{"formula": "N replacing O near the interface of an amorphous Al2O3 layer on amorphous InGaZn4O7", "case": "0.3 Å into the amorphous Al2O3 from interface 1, at a site bonded to 1 Al + 1 Ga + 2 Zn", "xc": "HISS", "remark": "one site in one model; shallow levels aren't counted; includes a wider rearrangement of the stack; a more oxidized form may be more stable; a charge that is stable in HSE06 wasn't tried in r2SCAN", "preferred charge state for a Fermi level at the valence band top of amorphous InGaZn4O7 [e]": 5, "charge state of lowest formation energy at the conduction band minimum of amorphous InGaZn4O7 [e]": -1}
{"formula": "regular O atom (as a self-trapping site) near the interface of amorphous HfO2 on amorphous InGaZn4O7", "case": "3.7 Å into the amorphous HfO2 from interface 1, at a site bonded to 2 Hf", "xc": "TASK", "remark": "one site in one model; shallow levels aren't counted", "preferred charge state for a Fermi level at the valence band top of amorphous InGaZn4O7 [e]": 2, "charge state of lowest formation energy at the conduction band minimum of amorphous InGaZn4O7 [e]": 0.00}